Simulation summary

When CrCo₂Ir₂ZnGa₂ (space group P4mm, tetragonal) is calculated with rVV10 (remark: doubtful: it includes the strain energy of another functional's geometry), the ΔEf is -0.17 eV/atom.
We ran GW (G₀W₀@r2SCAN) on In6BSb7 (space group R3) and found that its theoretical minimum direct band gap is 0.382 eV.